| Compound | Space group | System | Theory | Remark | Result |
|---|---|---|---|---|---|
| amorphous InGaZnO4 of low density (5.24 g/cm³) | - | Zn atom (with a share of the trapped electrons; neighbours O at 1.89 and 1.95 Å; nearest metal Zn at 2.56 Å; 1.77 Å from the defect) at an O vacancy with one H 3.7 Å away (charge -1; as H on metal; the missing O was bonded to 1 In and 2 Zn; the metals nearest to the vacant site are In at 1.7 Å, Zn at 1.8 Å, Zn at 1.9 Å, Zn at 2.5 Å and Zn at 3.2 Å) | r²SCAN | such values missed their lab check; a learned potential made the glass; metals trap two of the electrons, and in HSE06 such forms are almost never as stable as charge +1 | nuclear quadrupole coupling constant C_Q of ⁶⁷Zn 46.0 MHz; asymmetry parameter η of the electric field gradient tensor 0.35 |
| the reaction CH3CH(CH3)OH* → CH3C(CH3)OH* + H* on Mo(110) precovered with 10.7 O per nm² | - | 1.12 nm² cell | harmonic transition-state theory on RPBE//rev-vdW-DF2 | the layer has a lower arrangement that the search missed; any barrier to entering the layer is left out; may be too fast, as any rise to the separated fragments isn't counted | log10 of the probability of reaction per impinging gas molecule at 300 °C, provided the layer does not block it -17.3 |
| aqueous conversion of [CuBr2(H2O)3] (square pyramidal, doublet) to [CuBr2(H2O)2] (square planar, doublet) | - | H₂O(l) used to balance the equation | LC-ωPBE-D3(BJ)/SMD//B3LYP-D4 with no outer waters | not checked against measurements | ΔG° at 25 °C -3.6 kJ/mol |
| transition structure for the gas-phase insertion reaction between W(CH3)6 and SiCl2 to give W(SiCl2CH3)(CH3)5 | - | along the singlet reaction coordinate | ωB97X-V | - | magnitude of the imaginary vibrational frequency 82 cm-1; q_Hirshfeld (first reactant fragment) -0.01 e |
| amorphous In-Ga-Zn oxide (In:Ga:Zn = 1:3:2) | - | H atom (neighbours Zn at 1.82 Å (which has 3 O), In at 1.96 Å (4 O), Zn at 2.00 Å (3 O); nearest O at 2.63 and 2.84 Å) at interstitial H (charge -1; as H on metal; nearest metals Zn at 1.8 Å, In at 2.0 Å, Zn at 2.0 Å, Ga at 3.1 Å and Zn at 3.6 Å) | LAK on r2SCAN geometries | such values missed their lab check, which had only other elements; a learned potential made the glass; usually not the lowest form at this charge; includes a lasting rearrangement of the glass; the sign means little, as η is near 1 | ²H quadrupolar coupling constant (C_Q) 0.037 MHz; asymmetry parameter η of the electric field gradient tensor 0.93 |
| reaction Ir(MeCp)(cod)* → Ir(MeCp)* + cod* on Ir(111) precovered with 0.6 (MeCp) per nm² | - | 1.61 nm² cell, cod: 1,5-cyclooctadiene | harmonic transition-state theory on optB88-vdW//rev-vdW-DF2 | the same calculation in rev-vdW-DF2 missed its lab check on clean surfaces' barriers; DFT didn't follow the whole path; may be too fast, as any rise to the separated fragments isn't counted | log10(kf/s⁻¹) at 200 °C -6.6; log10(kf/s⁻¹) at 300 °C -3.1; log10(kf/s⁻¹) at 400 °C -0.7; log10 of the probability of reaction per impinging gas molecule at 300 °C, provided the layer does not block it -8.9 |
| diamond-cubic Ge | Fd-3m | In on Ge's site next to N on Ge's site, at the measured lattice, charge -1, spin 1/2, about C3v symmetry, nucleus: Ge with 4 Ge at 2.44 to 2.50 Å, 2.5 Å from the atom with the most spin, mean of 6 alike | r2SCAN on HSE06 geometries | the cell is far too small for this state; sensitive to the k-mesh | spin density integrated over the atom's Voronoi cell 0.020 electrons |
| TiO2 (amorphous) | - | reaction Ti-O + CH3OH → Ti-OCH3 + H-O of one molecule with one Ti-O bond, one representative bond, d(Ti–O) = 1.97 Å, forming ∠Ti–O–Ti = 102° and 145°, attacked Ti bound to 6 O, leaving O to 3 Ti | rev-vdW-DF2 on r2SCAN+rVV10 geometries | the same calculation in r2SCAN+rVV10 missed its lab check on reaction energies; a learned potential made the glass; other bonds change too; the search is unsure in glasses with a metal; the attacked bond doesn't fully break | E(product) − E(empty glass) − E(free molecule) 3.05 eV |
| gaseous Mn(CH3CH2O)Cp | - | - | ωB97M-V//ωB97X-D3(BJ) | - | spin multiplicity of the ground state 6 |
| rhombohedral lanthanum aluminium oxide | R-3c | point defect Ni_Al, net magnetization 1 μB (q = 0), 2 μB (q = -1) | r²SCAN | such values missed their lab check | energy released on relaxing charge state 0 from the equilibrium geometry of charge state -1 to its own 0.97 eV; SHR in charge state 0, from the geometry of charge state -1 21; effective harmonic phonon energy of the q = 0 potential energy curve in the 0/-1 configuration coordinate diagram 39 meV; energy released on relaxing charge state -1 from the equilibrium geometry of charge state 0 to its own 1.13 eV; SHR in charge state -1, from the geometry of charge state 0 24; effective harmonic phonon energy of the q = -1 potential energy curve in the 0/-1 configuration coordinate diagram 41 meV |
| amorphous indium zinc oxide with an atomic In:Zn ratio of 2:1 | - | O atom (bonded to 4 In; 3.32 Å from the defect) at an O vacancy (charge 0; the missing O was bonded to 3 In; nearest metals In at 1.6 Å, In at 2.0 Å, In at 2.1 Å, Zn at 3.6 Å and Zn at 3.6 Å) | HSE06 on r2SCAN geometries | such values missed their lab check; a learned potential made the glass | nuclear quadrupole coupling constant C_Q of ¹⁷O 2.29 MHz |
| tantalum(III) nitride | P-62m | Ga_i diffusion | r²SCAN | not checked against measurements; may not be converged with the cell's size | highest saddle-point energy along the Ga diffusion path relative to bulk Ga 11.09 eV |
| amorphous indium gallium oxide with an atomic In:Ga ratio of 1:1 | - | Ga atom (with a share of the trapped electrons; neighbours O at 1.90, 1.90 and 1.97 Å; nearest metal In at 2.71 Å; 1.44 Å from the defect) at an O vacancy with one H 2.1 Å away (charge -1; as H on metal; the missing O was bonded to 1 In and 2 Ga; the metals nearest to the vacant site are Ga at 1.4 Å, In at 1.7 Å, Ga at 2.5 Å, Ga at 3.4 Å and Ga at 3.4 Å) | r²SCAN | not checked against measurements; a learned potential made the glass; the structure isn't a minimum in HSE06; metals trap two of the electrons, and in HSE06 such forms are almost never as stable as charge +1; without the cell's charged background, about 0.2 eV higher per unit of positive charge; with the core hole its sign may differ | ΔEB(Ga 1s, initial state) with respect to the pristine-film Ga average 0.04 eV; defect-induced initial-state shift in the Ga 1s binding energy of the same atom 0.10 eV |
| Ge wet-etch step modeled by Ge-Ge cleavage of the Ge(GeH3)(OH)2-GeH3 cluster with HF in water | - | 1 further explicit water, etchant at 1 mol/L, an alternative to the lowest path found, direct path with no adduct | PBE0-D3(BJ)/SMD//B3LYP-D4 | this method missed its lab check; ωB97M-V's barriers for Ge and SiGe are far above those from measured etch rates | Gibbs free energy barrier at 25 °C (largest rise from the reactants or any preceding minimum) 188.3 kJ/mol |
| Bi3SbTe6 | R-3m | point defect Ge_Te, ordered alloy, 6c Wyckoff site, 3-fold Bi coordination, average bond length 3.07 Å, defect-favouring growth limit, μ_Ge = 0 eV and μ_Te = -0.22 eV referenced to the pure elements | r2SCAN+rVV10 with HSE06 band edges | not checked against measurements | formation energy E_f of the defect with charge +4 for a Fermi level at the top of the valence band 1.22 eV; formation energy E_f of the defect with charge +3 for a Fermi level at the top of the valence band 1.71 eV; formation energy E_f of the defect with charge +2 for a Fermi level at the top of the valence band 1.65 eV; formation energy E_f of the defect with charge +1 for a Fermi level at the top of the valence band 2.12 eV; formation energy E_f of the defect with charge 0 for a Fermi level at the top of the valence band 1.92 eV; formation energy E_f of the defect with charge -2 for a Fermi level at the top of the valence band 2.18 eV |
| Si substituting for Co at the coincidence interface of Si-terminated CoSi2(111) with Ta-terminated WC-type TaN(0001) | - | one antisite atom per 0.86 nm², 7:12 coincidence of surface cells, 10.9° rotation, TaN strained by -2.2% and -2.2% | r²SCAN | this method missed its lab check; an idealized interface, with no sites tried inside the TaN; the conductor would break within itself first | ΔW_sep per antisite (Rice–Wang), antisite on the TaN fracture surface, negative if embrittling -0.58 eV; areal change in work of separation, antisite atom on the TaN fracture surface -0.11 J m⁻² |